When Al₂Cr₃CuSe₈ in R3m, rhombohedral is calculated with r2SCAN meta-GGA, the calculated E_g^dir is 1.11 eV.
When electrons in YbAgBi in P63mc is calculated with r2SCAN + spin-orbit coupling (remark: The undoped crystal's own electrons and holes change the coefficient by 10 μV/K or more up to 10²¹ per cm³ at 300 K, up to 10²¹ at 600 K and up to 10²¹ at 900 K, and the second set's often at heavier doping and lower temperature too. Those values hang on the overlap, and on giving electrons and holes the same relaxation time. r2SCAN can close a real gap), the max. power factor/τ (T = 300 K) is 17 ×10¹⁰ W/(m K² s), the max. power factor/τ (T = 600 K) is 51 ×10¹⁰ W/(m K² s) and the max. power factor/τ (T = 900 K) is 85 ×10¹⁰ W/(m K² s).
When CrGeNbO6 in P42nm is calculated with r2SCAN+U (remark: without LO-TO splitting), the maximum zone-center phonon frequency (no LO-TO splitting) is 838 1/cm.
We ran HSE06 hybrid DFT on the Mg(2p3/2) photoemission peak of tetragonal Ba₂MgO₇Si₂ and found that its E_B measured from E_VBM is 46.88 eV.
We ran r2SCAN + spin-orbit coupling on AsAuCu₂Se₄ in I4̄2m, tetragonal (remark: The undoped crystal's own electrons and holes change the coefficient by 10 μV/K or more up to 10²¹ per cm³ at 300 K, up to 10²¹ at 600 K and up to 10²¹ at 900 K, and the second set's often at heavier doping and lower temperature too. Those values hang on the overlap, and on giving electrons and holes the same relaxation time. r2SCAN can close a real gap) and found that its S_a (undoped, 300 K) is 20 uV/K, its S_a (undoped, 600 K) is 28 uV/K, its S_a (undoped, 900 K) is 32 uV/K, its intrinsic c-axis thermopower at room temperature is 32 uV/K, its intrinsic c-axis thermopower at 600 K is 52 uV/K and its intrinsic c-axis thermopower at 900 K is 65 uV/K.
When AcClO in P4/nmm, tetragonal (calculated at 300 K) is calculated with r2SCAN meta-GGA, the lattice thermal conductivity κ_L in the a direction is 7.2 W/mK, the b-axis lattice thermal conductivity is 7.2 W/mK and the LTC along the c-axis is 2.2 W/mK.
When L10-ordered GaMn (calculated at 600 K) is calculated with r2SCAN meta-GGA (remark: metallic, and in good metals electrons carry most of the heat; by PBEsol, their part is 37 W/(m K) at 300 K; the lattice part leaves out scattering by electrons, so may be too high), the lattice thermal conductivity is 6.4 W/mK, the lattice thermal conductivity κ_l in the absence of isotopic disorder is 6.5 W/mK, the polycrystalline lattice thermal conductivity (100 nm grain size) is 5.7 W/mK, the thermal diffusivity of the lattice is 2.2 mm²/s, the C_V per unit volume is 2.89 MJ/(m³ K) and the heat-capacity-weighted relative anharmonic linewidth (% of phonon frequency) is 2.3.
We ran r2SCAN meta-GGA on kukharenkoite-(La) (Ba₂C₃FLaO₉) and found that its pressure coefficient dω/dp of the highest optical phonon is 6.4 cm-1/GPa, its γ_i of the highest-frequency mode is 0.30, its minimum mode Grüneisen parameter γ_min (ω ≥ 50 cm-1) is -0.04 and its elastic bulk modulus is 70 GPa.
When FeSbSe in P2₁/c, monoclinic is calculated with r2SCAN + spin-orbit coupling (remark: The undoped crystal's own electrons and holes change the coefficient by 10 μV/K or more up to 10¹⁹ per cm³ at 600 K and up to 10²⁰ at 900 K, and the second set's often at heavier doping and lower temperature too. Those values, of which some even have their sign reversed, hang on the gap, and on giving electrons and holes the same relaxation time. r2SCAN usually makes a gap too narrow), the relaxation-time-normalized electrical conductivity of the undoped crystal along its most conductive axis at 600 K is 0.022 ×10¹⁸ per Ω m s, the relaxation-time-normalized electrical conductivity of the undoped crystal along its most conductive axis at 900 K is 0.33 ×10¹⁸ per Ω m s, the intrinsic conductivity per relaxation time σ/τ at 600 K along the second most conductive axis is 0.018 ×10¹⁸ per Ω m s, the intrinsic conductivity per relaxation time σ/τ at 900 K along the second most conductive axis is 0.28 ×10¹⁸ per Ω m s, the undoped electrical conductivity normalised by relaxation time τ (third principal axis, 600 K) is 0.015 ×10¹⁸ per Ω m s and the undoped electrical conductivity normalised by relaxation time τ (third principal axis, 900 K) is 0.26 ×10¹⁸ per Ω m s.
We ran r2SCAN+rVV10 on Ag₂BaSSnTe₃ in P1, triclinic (remark: without LO-TO splitting) and found that its maximum zone-center phonon frequency (no LO-TO splitting) is 325 1/cm.
When Cs₄O₅Sb₂ in Cm, monoclinic is calculated with r2SCAN+rVV10 and r2SCAN, the ν of the strongest IR band is 616 1/cm, the I_IR of the strongest band is 1355 km/mol, the total IR intensity is 4345 km/mol and the highest polar longitudinal optical phonon frequency is 727 1/cm.
When F₆MgNiSr in P3̄1c, trigonal is calculated with r2SCAN+U and HSE06, the low-frequency dielectric constant is 5.9.
When Cd₂HgS₂Se in Cmc2₁, orthorhombic is calculated with r2SCAN + spin-orbit coupling (remark: The undoped crystal's own electrons and holes change the coefficient by 10 μV/K or more up to 10¹⁸ per cm³ at 900 K, and the second set's often at heavier doping and lower temperature too. Those values hang on the gap, and on giving electrons and holes the same relaxation time. r2SCAN usually makes a gap too narrow. HSE06 gives these bands a gap of 1.34 eV), the Seebeck coefficient at zero doping and T = 600 K is -571 uV/K and the Seebeck coefficient at zero doping and T = 900 K is -373 uV/K.
When NbSn₂ in Fddd, orthorhombic is calculated with r2SCAN meta-GGA, the electrical resistivity along the a axis at room temperature is 130 μΩ cm, the b-axis resistivity at room temperature is 110 μΩ cm and the ρ (I ∥ c) at room temperature is 170 μΩ cm.
When Mo₃Te₃Tl in P6₃/m, hexagonal is calculated with HSE06 + spin-orbit coupling, the ratio of electrical conductivity to relaxation time at room temperature without doping is 47 ×10¹⁸ per Ω m s, the ratio of electrical conductivity to relaxation time at 600 K without doping is 52 ×10¹⁸ per Ω m s and the ratio of electrical conductivity to relaxation time at 900 K without doping is 53 ×10¹⁸ per Ω m s.
We ran r2SCAN + spin-orbit coupling on Tl2Te3 in C2/c (remark: The undoped crystal's own electrons and holes change the coefficient by 10 μV/K or more up to 10¹⁸ per cm³ at 600 K and up to 10¹⁹ at 900 K, and the second set's often at heavier doping and lower temperature too. Those values, of which some even have their sign reversed, hang on the gap, and on giving electrons and holes the same relaxation time. r2SCAN usually makes a gap too narrow. HSE06 gives these bands a gap of 0.68 eV) and found that its Seebeck coefficient at zero doping and T = 300 K is -367 uV/K, its Seebeck coefficient at zero doping and T = 600 K is -244 uV/K and its Seebeck coefficient at zero doping and T = 900 K is -208 uV/K.